Simulation summary

We ran DFT (PBEsol) on the (111) surface plane of Rb2TaCl6 [Fm-3m] (d_slab = 23.0 Å) and found that its surface energy is 0.1 J/m^2. When the (100) surface plane of AgZn2AlSe4 [I-42m] (d_slab = 8.6 Å) is calculated with HISS (remark: doubtful: it includes the strain energy of another functional's geometry), the surface energy is 0.6 J/m^2. When the (0001) surface plane of TiMo4 [R-3m] (d_slab = 13.6 Å) is calculated with HSE06 hybrid DFT (remark: doubtful: it includes the strain energy of another functional's geometry), the surface energy is 3.1 J/m^2. When the (101) surface plane of Sc2FeAl4Ge2 [I4/mmm] (d_slab = 7.8 Å) is calculated with PET-MAD-S 1.6 (machine-learned potential), the surface energy is 1.7 J/m^2. When the (10-10) surface plane of Ca4Mg3 [R-3] (d_slab = 8.6 Å) is calculated with r2SCAN meta-GGA, the surface energy is 0.6 J/m^2. We ran PET-OMAD-S (machine-learned potential) on the (110) surface plane of IrRh2Pt [P4/mmm] (d_slab = 7.6 Å) and found that its surface energy is 2.7 J/m^2. When the (11-20) surface plane of YHfN2 [R-3m] (d_slab = 4.9 Å) is calculated with HSE06 hybrid DFT (remark: doubtful: it includes the strain energy of another functional's geometry), the surface energy is 2.8 J/m^2. We ran vdW-DF2 on the (10-10) surface of TaIrRh [P63/mmc] (3.8 Å film) (remark: doubtful: it includes the strain energy of another functional's geometry) and found that its surface energy is 1.8 J/m^2. When the (0001) surface plane of Ta2Co3Au2 [R-3m] (d_slab = 13.3 Å) is calculated with PBEsol+SOC (remark: doubtful: it includes the strain energy of another functional's geometry), the surface energy is 1.5 J/m^2. When the (11-20) surface plane of Al2WO6 [P-31m] (d_slab = 4.8 Å) is calculated with PET-OMAD-S (machine-learned potential), the surface energy is 1.3 J/m^2. We ran HSE06 hybrid DFT on the (001) surface plane of Nb4O5 [P42/nmc] (d_slab = 9.6 Å) (remark: doubtful: it includes the strain energy of another functional's geometry) and found that its surface energy is 2.1 J/m^2. We ran HISS+SOC on the (100) surface of Al5P4Sb [I-4] (4.4 Å film) (remark: doubtful: it includes the strain energy of another functional's geometry) and found that its surface energy is 1.3 J/m^2. We ran DFT (PBEsol) on the (11-20) surface of Cd2SSe [P3m1] (8.4 Å film) and found that its surface energy is 0.3 J/m^2. When the (010) surface of K2VCl3F [Immm] (7.3 Å film) is calculated with r2SCAN meta-GGA (remark: not the ground state), the surface energy is 0.3 J/m^2. When the (001) surface of Hf2CoN2 [I4/mmm] (17.4 Å film) is calculated with DFT (PBEsol), the surface energy is 1.7 J/m^2. When the (110) surface of InNiGe [F-43m] (6.3 Å film) is calculated with HSE06 hybrid DFT (remark: doubtful: it includes the strain energy of another functional's geometry), the surface energy is 1.0 J/m^2.